- BaMnAs2O8 (space group C2/m), (100) surface, 8.1 Å film: r2SCAN+rVV10 (remark: not the ground state) electron affinity 6.1 eV
- Pb3Se2SnTe2 (space group P4mm), Ag atom occupying a Sn lattice site, 1 in 4: HSE06 computed gap between filled and empty levels 0.000 eV
- (100) Au2Si2Yb surface (space group I4/mmm), 4.3 Å film: PBEsol surface energy 1.2 J/m2
- Pt3V, (001) film, about 9 Å thick ({0001} on the underlying hexagonal axes), with Pd for the outermost Pt: r2SCAN (remark: doubtful) density of states within about 0.2 eV of the Fermi level 0.832 states/eV per atom, spin polarisation near the Fermi level 18.70 %, largest spin moment on one atom 1.802 μB
- (100) GeMgYb surface (space group Pnma), 3.6 Å film: HSE06 (remark: doubtful: this k-mesh is coarse for a metal) electron affinity 2.2 eV
- Ta4Pt5Zn (space group P4/mmm), (101) surface, 11.1 Å film: HSE06 work function 4.4 eV
- (11-20) CrN2W surface (space group R3m), 7.1 Å film: r2SCAN (remark: not the ground state) density of states within about 0.2 eV of the Fermi level 0.326 states/eV per atom, spin polarisation near the Fermi level 79.69 %, largest spin moment on one atom 3.129 μB
- Pb2SeSrTe2 (space group C2): PBEsol energy of mixing from SrPb2Te3 and SrPb2Se3 in the Immm structure 13.33 meV/atom
- (100) HgSeTeZn surface (space group Pmn2_1), 4.3 Å film: PBEsol surface energy 0.2 J/m2
- Al4Ga2N3P3 (space group Cm), Si atom occupying a Ga lattice site (4-fold site), 1 in 4: SevenNet-l3i5 (machine-learned potential) substitution energy -0.3 eV
- Mo5Nb2V (space group I4/mmm): LDA (remark: doubtful: it includes the strain energy of another functional's geometry) formation energy -0.1 eV/atom
- diamond cubic elemental silicon, Re at a substitutional site, 1 in 32: TPSS net spin moment of the cell 1 μB, largest spin moment on one atom 0.637 μB